Computed values

[MACE-MPA-0 (machine-learned potential)] ordered Sr₀.₅Ca₀.₅Hf₀.₅Zr₀.₅O₃ (space group I-4) (remark: doubtful: the cell and its end members may not have kept one structure): energy of mixing from SrCaHf2O6 and SrCaZr2O6 in the I-42m structure = 0.601 meV/atom